Crystal & Case & Theory & Remark & Nuclear quadrupole interaction constant C_Q(¹¹⁵In) [MHz] & Quadrupole asymmetry parameter η \\
\hline
InGaZnO$_{4}$ in the amorphous phase & In atom (with a share of the trapped electrons; neighbours O at 2.16, 2.18, 2.43 and 2.59 Å; nearest metal Ga at 2.75 Å; 1.73 Å from the defect) at an O vacancy holding one H (charge -1; as H on metal; the missing O was bonded to 1 In, 1 Ga and 1 Zn; nearest metals Ga at 1.4 Å, In at 1.7 Å, Zn at 2.2 Å, Zn at 3.3 Å and In at 3.5 Å) & HSE06 on r²SCAN geometries & such values missed their lab check, which had only other elements; a learned potential made the glass; metals trap two of the electrons, and in HSE06 such forms are almost never as stable as charge +1 & -355 & 0.70 \\